DFT results

| Crystal | Symmetry | Case | Theory | Result |
|---|---|---|---|---|
| LiAg3Cl4 | I-42m, #121 | (100) facet, t_film = 8.7 Å | HSE06 hybrid DFT | mean nearest-neighbor separation 2.371 angstrom; slab thickness between the outermost nuclei 8.956 angstrom; smallest interatomic separation 2.262 angstrom |
| CdGaAsS | R3m | (11-20) surface, 4.0 Å film | r2SCAN meta-GGA | surface energy 0.45 J m-2 |